DFT results

monoclinic ZrO2 [P21/c], Nb on Zr's site next to a vacancy of O, charge -2, spin 1/2, on the O site with 4 Zr at a mean 2.21 Å, about C1 symmetry, nucleus: Nb with 6 O at 2.07 to 2.36 Å, part of the defect and with the most spin
functional: hybrid DFT (HSE06)
remark: transition-metal guests' couplings missed their lab check; the orbital term is left out, and may be large
axial part (A∥ − A_iso)/2 of the niobium-93 hyperfine tensor: -64.8 MHz

α-Al2O3, niobium at the aluminum position, charge +1, spin 1/2, about C1 symmetry, nucleus: Nb with 6 O at 1.90 to 2.09 Å, part of the defect and with the most spin
functional: hybrid DFT (HSE06)
remark: transition-metal guests' couplings missed their lab check; the orbital term is left out, and may be large
axial part (A∥ − A_iso)/2 of the niobium-93 hyperfine tensor: -113 MHz

wurtzite GaN [P63mc], Nb on Ga's site, charge 0, spin 1, about C3v symmetry, nucleus: Nb with 4 N at 2.06 to 2.16 Å, part of the defect and with the most spin
functional: DD-PBE0 on HSE06 geometries
remark: transition-metal guests' couplings missed their lab check; the orbital term is left out, and may be large
axial part (A∥ − A_iso)/2 of the niobium-93 hyperfine tensor: 22.4 MHz

zinc-blende SiGe, niobium at the silicon position, an ordered alloy, charge 0, spin 1/2, about D2d symmetry, nucleus: Nb with 4 Ge at 2.54 Å, part of the defect and with the most spin
functional: DD-PBE0 on HSE06 geometries
remark: transition-metal guests' couplings missed their lab check; the orbital term is left out, and may be large
axial part (A∥ − A_iso)/2 of the niobium-93 hyperfine tensor: -64.6 MHz